First-principles data

1. trigonal CaCrMoO6 in P312, No. 149: PBEsol formation energy -2.30 eV/atom
2. orthorhombic Pb2MgSSe2 in Immm, No. 71, under biaxial strain of +3% in the (010) plane, other dimensions fixed: MACE-MPA-0 (machine-learned potential) energy relative to the unstrained cell 17.08 meV/atom, mean in-plane stress, positive in tension 3.162 GPa